With DFT (LDA), we obtain for the (100) surface of Pd2Te2SeS [P21] (6.1 Å film) an ionization potential of 5.23 eV. Calculations on As substituting for S in hexagonal La2O2S [P-3m1] (under +3% of biaxial strain in the (0001) plane, 25% As) with DFT-HSE06 yield a calculated widest gap in the density of states around E<sub>F</sub> of 1.891 eV, a calculated energy gap between occupied and unoccupied states of 0.705 eV, a total magnetization of the cell of 1 μ_B and a largest atomic spin magnetic moment of 0.348 μ_B. Calculations on a neutral vacant carbon site in Ti<sub>3</sub>AuC [Pm-3m, No. 221] (40-atom supercell, referenced to the pure elements) with DFT-r2SCAN (remark: doubtful) yield a formation enthalpy of 2.88 eV. With DFT-r2SCAN, we obtain for Pt7Cu [Fm-3m] a D(E) averaged from about 0.4 eV below to about 0.4 eV above E<sub>F</sub> of 1.132 states/eV per atom. Calculations on BiSbTe<sub>3</sub> [R3m, No. 160] with r2SCAN+D4 (remark: doubtful: it includes the strain energy of another functional's geometry) yield a formation energy per atom of -0.20 eV/atom. With DFT-r2SCAN, we obtain for the (1 1 0) face of MnAlSi [I4mm, No. 107] (film 4.2 angstroms in thickness) a largest atomic spin magnetic moment of 2.257 μ_B. Calculations on a neutral vacant oxygen site (site 2 of 2) in BaSr<sub>2</sub>Ti<sub>3</sub>O<sub>9</sub> [P-3m1, No. 164] (simulation box of 30 atoms) with DFT-r2SCAN (remark: doubtful: the moment doesn't fit the electron count, so bands are partly filled on this k-mesh) yield a calculated widest gap in the density of states around E<sub>F</sub> of 1.630 eV and a calculated energy gap between occupied and unoccupied states of 0.000 eV. With MACE-MPA-0 (machine-learned potential), we obtain for silicon at the carbon position in ordered Sc<sub>2</sub>CS<sub>0.5</sub>Se<sub>0.5</sub> [P-6m2, No. 187] (1-in-8 replacement) a substitution energy of 1.51 eV. With DFT-HSE06, we obtain for Sc<sub>6</sub>O<sub>5</sub> [C2/m, No. 12] a calculated energy band gap of 0.00 eV. With DFT-r2SCAN, we obtain for PtCo<sub>2</sub>Cu<sub>3</sub> [Pm, No. 6] a magnetization M of 0.65 Bohr magnetons per atom. With DFT-PBEsol, we obtain for ordered BaTa<sub>0.5</sub>Nb<sub>0.5</sub>O<sub>3</sub> [Fm-3m, No. 225] (remark: doubtful) a D(E) averaged from about 0.4 eV below to about 0.4 eV above E<sub>F</sub> of 0.294 states/eV per atom. With DFT-PBEsol, we obtain for copper at the iron position (next to 8 Fe) in Fe<sub>3</sub>Ge [Fm-3m, No. 225] (doped with 16.7% copper) a D(E) averaged from about 0.4 eV below to about 0.4 eV above E<sub>F</sub> of 0.977 states/eV per atom, a spin polarization around the Fermi energy of -28.72 %, a total magnetization of the cell of 7.788 μ_B and a largest atomic spin magnetic moment of 2.590 μ_B. Calculations on oxygen at the carbon position (next to 6 V) in VTaCSi [P-3m1, No. 164] (1-in-8 replacement) with rMS-RPBEl yield a substitution energy of -1.21 eV. Calculations on a (001) film of Ni5SnAs2 (about 11 Å thick (on the ordered crystal's own axes), with Sb for the outermost As) with DFT-r2SCAN yield a D(E) averaged from about 0.2 eV below to about 0.2 eV above E<sub>F</sub> of 0.612 states/eV per atom. Calculations on Ag<sub>2</sub>Zn<sub>2</sub>Sn [P4/mbm, No. 127] with DFT-HSE06 yield a calculated energy band gap of 0.00 eV. With DFT-PBEsol, we obtain for ordered In<sub>0.8</sub>Al<sub>0.2</sub>P<sub>0.4</sub>Sb<sub>0.6</sub> [C2, No. 5] (remark: doubtful: the gap is so narrow that the bands may be inverted) a conduction-band effective mass of 0.03 m_0. With r2SCAN+rVV10, we obtain for the (1 0 0) face of Hf<sub>4</sub>Fe [I4/m, No. 87] (film 3.8 angstroms in thickness) (remark: doubtful: it includes the strain energy of another functional's geometry) a surface energy of 2.29 J/m2. Calculations on a neutral titanium-on-ruthenium antisite (next to 2 Al and 6 Ti) in Ti<sub>5</sub>Ru<sub>6</sub>Al [Immm, No. 71] (24-atom supercell, referenced to the pure elements) with DFT-PBEsol yield a formation enthalpy of 1.92 eV. With HISS, we obtain for the (1 0 0) face of ZrRu<sub>2</sub>Si<sub>2</sub> [I4/mmm, No. 139] (film 8.1 angstroms in thickness) an electron work function of 4.96 eV. With DFT-PBEsol, we obtain for PtAu [P4/nmm, No. 129] an average volume per atom of 16.0 Å^3/atom. With vdW-DF-cx, we obtain for Hf substituting for Pt in 1T-PtSe2 [P-3m1] (1 in 9) a D(E) averaged from about 0.4 eV below to about 0.4 eV above E<sub>F</sub> of 0.144 states/eV per atom. Calculations on the (001) surface of Ir2Co5 [C2/m] (5.6 Å film) with PBEsol+DMFT yield a highest long-lived on-site d-electron moment in the paramagnetic (PM) phase of 1.187 μ_B, a largest instantaneous d-electron local moment of 1.782 μ_B and a quasiparticle mass renormalisation of 2.497. Calculations on NaBa<sub>3</sub>SrTa<sub>3</sub>O<sub>12</sub> [R-3m, No. 166] with DFT-r2SCAN yield an average volume per atom of 14.0 Å^3/atom. Calculations on the (10-11) surface of Mg3Ni2In2 [R-3m] (11.5 Å film) with BEEF-vdW yield a D(E) averaged from about 0.2 eV below to about 0.2 eV above E<sub>F</sub> of 0.478 states/eV per atom.